DFT (PBEsol) predicts that RhAsS (Pca21) has a formation energy from the elements of -0.7 eV per atom.

DFT (r2SCAN) gives the Vac$_{\mathrm{Sc}}^{×}$ defect (site 2 of 2) in trigonal Sc$_{3}$In$_{2}$GaN$_{6}$ (P$\bar{3}$m1, #164) (supercell of 36 atoms) (remark: doubtful: the moment doesn't fit the electron count, so bands are partly filled on this k-mesh) a total magnetic moment per cell of 1.904 μB and a maximum atom-resolved spin moment of 0.193 μB.

BEEF-vdW gives orthorhombic TaNbWSi$_{6}$ (Fmm2, #42) (remark: doubtful: it includes the strain energy of another functional's geometry) a formation energy from the elements of -0.4 eV per atom.

DFT (PBEsol) predicts that Cd2HgSe2Te (Cm) has an average volume per atom of 30 Å3/atom.